Simulation summary

| Compound | Case | Theory | Remark | Overall reaction energy, normalized per atom removed [eV] |
|---|---|---|---|---|
| F-terminated m-ZrO2(-111) (18.0 F nm⁻²) | reaction Zr* + 4 F* + 2 CH3CN(g) → Zr vacancy + ZrF4(CH3CN)2(g) at a top Zr atom (originally bonded to 6 F; already out on the surface, 6.4 Å from its lattice site), reconstructed surface, 1.33 nm² cell | HSE06-D3(BJ)//r²SCAN+rVV10 | not checked against measurements; the surface has many rebuilt forms, and lower ones may exist; the surface is metastable, as it has a lower form | 1.27 |
| LaCl3(10-10) | reaction La* + 3 Cl* + 2 HNMe2(g) → La vacancy + LaCl(NMe2)2(g) + 2 HCl(g) at a top La atom (originally bonded to 8 Cl), 1.96 nm² cell | ωB97M-V//r²SCAN+rVV10 | r2SCAN+rVV10 missed its lab check on which materials etch | 8.24 |